AgCuAl2S4 (I-42m, tetragonal), (103) face, terminated by half a layer of Ag over S, from the bulk band edges | r²SCAN | electron affinity (EA) 3.6 eV
BaCa2P2 (P-3m1, trigonal), (10-11) face, terminated by Ca over P, from the bulk band edges | HSE | electron affinity (EA) 1.5 eV
Ti3Pt (Pm-3n), (100) surface, ending in Ti over Ti2Pt | r²SCAN | workfunction 3.4 eV
Bi2Se2S (R-3m), (0001) surface, ending in Se over Bi, from the bulk band edges | HSE | electron affinity (EA) 5.1 eV
ordered Hg0.25Zn0.75Te (Pmn2_1, orthorhombic), (110) face, terminated by HgTe over ZnTe | r²SCAN+rVV10 | out-of-plane displacement of outer tellurium atoms (positive away from the slab centre) 0.11 angstrom | out-of-plane displacement of outer mercury atoms (positive away from the slab centre) -0.61 angstrom
Y2ScInS6 (R3, rhombohedral), Mn_Sc | r²SCAN with HSE06 band edges | E_ZPL (electron capture, initial charge 0) 1.60 eV | relaxation energy E_rel (electron capture, initial charge 0) 0.53 eV | average vibrational quantum for electron capture by a centre of charge 0 30 meV | lower bound to the Huang-Rhys S factor for electron capture at a centre in charge state 0 18.0 | classical activation energy for non-radiative electron capture by a centre of charge 0 0.54 eV | peak emission energy Eem for electron capture at charge 0 (if radiative) 1.07 eV
SrAl4 (I4/mmm, tetragonal), V_Al⁰, lattice site 4e, (x, y, z) = (0, 0, 0.38), at the Al-rich chemical potential | r²SCAN | ΔEf 1.1 eV
Hf2ZrN (Cmmm, orthorhombic), (110) face, terminated by Hf over N and, on the other side, terminated by Zr over Hf | r²SCAN | surface energy averaged over both terminations 2.30 J/m2 | tensile surface stress averaged over both faces and all in-plane directions 1.4 N/m